Calculated properties

Y2ZnGa3 (space group Pmm2) by r²SCAN → average Y Bader charge 1.61 e, average Zn Bader charge -0.65 e, average Ga Bader charge -0.86 e
monoclinic CoMgGe2O6 (space group P2_1/c) by r²SCAN+U → ΔE to next VB (same spin) 0.04 eV
monoclinic CrMnI4 (space group C2/m) by r²SCAN+U+rVV10 → absolute value of the spin moment μS at the Mn site (SOC included) 4.58 μ_B, absolute value of the spin moment μS at the Cr site (SOC included) 3.73 μ_B, net μ_spin (SOC) 0.99 μB per formula unit
hexagonal ordered TiSb0.5P0.5 (space group P6_3/mmc) by r²SCAN → mean Ti Bader volume 10.5 Å^3, mean Sb Bader volume 28.8 Å^3, mean P Bader volume 22.3 Å^3
Na2ZnBr4 (space group Pnma) by r²SCAN+rVV10 → average electron effective mass 0.39 mₑ
cubic SnAg4Ba (space group F-43m), Mössbauer signal from 119Sn nuclei by r²SCAN → δIS (Sn, rel. to CaSnO3 or SnO2) 2.28 mm/s, ΔEQ(Sn) 0.00 mm/s
monoclinic PdNi3TiZr2As4 (space group Pm) by r²SCAN → electronic DOS at the Fermi energy 0.18 per eV per atom
Zr6VRu5 (space group Immm) by r²SCAN → electronic DOS at the Fermi energy 0.34 per eV per atom
monoclinic NbKO2F2 (space group P2_1/m) by HSE06 → calculated minimum direct band gap 4.37 eV, calculated Eg^SOC 4.27 eV
rhombohedral HfDy3Cs3S8 (space group R-3m) by r²SCAN+rVV10 (remark: 4f levels left out) → energy above the ground-state hull 0.0 meV atom⁻¹, mass density 4.99 g/cc, spin-orbit-corrected formation energy per atom -2.111 eV per atom
tetragonal SnCu3La2Ge4 (space group P-4m2) by r²SCAN → intraband plasma frequency 3.19 eV, Fermi velocity vF (rms) 5.76 ×10⁵ m/s, ρ·λ 31.5 ×10⁻¹⁶ Ω m², minimum plasma frequency 1.31 eV, maximum plasma frequency 3.80 eV, ρ × λ (best axis) 23.1 ×10⁻¹⁶ Ω m²
MgGaAlTe4 (space group I-4) by HSE06 → calculated minimum direct band gap 2.55 eV, calculated Eg^SOC 1.87 eV, calculated direct band gap with SOC 2.25 eV